Calculated properties

ωB97X-D3(BJ) run on gaseous TiCp2Me2⁻, doublet, anion of: bis(cyclopentadienyl)dimethyltitanium finished: Hirshfeld spin population on each methyl ligand = 0.03